r2SCAN run on tetragonal Nb5Pd4As4 (I4/m) finished: R(450 nm) = 50 %, R(550 nm) = 51 %, R(633 nm) = 50 %, R(650 nm) = 51 %
r2SCAN run on tetragonal YCu3Zn (I4mm) finished: real part of the relative permittivity at 633 nm = -13, absorptive part ε_2 of the complex permittivity for 633 nm light = 8.0
r2SCAN run on tetragonal Ca2Cu3Ga4Al (P-4m2) (remark: metallic, and in good metals electrons carry most of the heat) finished: Pugh's ratio B/G = 2.10, compressional wave velocity = 4.87 km/s, transverse elastic wave velocity v_t = 2.63 km/s, Debye sound velocity v_D = 2.93 km/s, Θ_D = 334 K, glass limit of κ_lat = 0.82 W/mK
r2SCAN+rVV10 run on Rb8I4Br3Cl (R-3m) finished: first-neighbor distance r(Rb–Cl) = 3.38 Å, first-neighbor distance r(Rb–Br) = 3.43 Å, first-neighbor distance r(Rb–I) = 3.60 Å
r2SCAN+U run on monoclinic Bi2CoO5 (C2/c) finished: modulus of the Co atomic spin moment with SO coupling = 2.75 μ_B
r2SCAN+U+rVV10 run on cubic Cs2TlCrBr6 (Fm-3m) finished: calculated E_g (direct) = 1.94 eV, calculated electronic band gap E_g with SOC included = 1.81 eV
r2SCAN run on cubic YMgAgCd (F-43m) finished: volume per atom = 22 A^3/atom
r2SCAN+rVV10 run on monoclinic Rb2Pb2PaS6 (C2/m) finished: principal EFG component V_zz at the Rb site = -4.82 ×10²¹ V/m², Rb quadrupolar asymmetry parameter η_Q = 0.41, Rb quadrupolar coupling magnitude = 15.6 MHz, highest nuclear quadrupole resonance frequency of rubidium = 7.99 MHz, principal EFG component V_zz at the Pb site = 3.98 ×10²¹ V/m², Pb quadrupolar asymmetry parameter η_Q = 0.03
r2SCAN run on tetragonal Zr2RuAg (P4/mmm) finished: D(E_F) = 0.85 per eV per atom
r2SCAN run on tetragonal LaAu8Al4 (I4/mmm) finished: formation enthalpy = -0.5 eV atom⁻¹
r2SCAN run on monoclinic ScHfNiSi2 (C2/m) finished: D(E_F) = 0.40 per eV per atom
r2SCAN run on orthorhombic LaFe2B6 (Immm) finished: elastic stiffness constant C11 = 373 GPa, elastic stiffness constant C12 = 105 GPa, elastic stiffness constant C13 = 62.0 GPa, elastic stiffness constant C22 = 331 GPa, elastic stiffness constant C23 = 101 GPa, elastic stiffness constant C33 = 515 GPa
r2SCAN + spin-orbit coupling run on monoclinic AgAsSe3F6 (C2/m) finished: spin splitting ΔE_VB = 0.00 meV, valence-band spin-splitting coefficient α = 0.00 eV Å, spin-splitting energy ΔE (CB) = 0.00 meV, linear spin-splitting coefficient of the conduction band = 0.00 eV Å
r2SCAN+rVV10 run on tetragonal CsKEu2Sb2 (P4mm) finished: effective mass of electrons = 0.76 m_e
HSE06 run on Li6AsP (P-6m2) finished: calculated band-gap energy = 1.2 eV
r2SCAN+U run on rhombohedral CeUO4 (R-3m) finished: energy above the ground-state hull = 0.0 meV/atom, theoretical density = 8.91 g/cm^3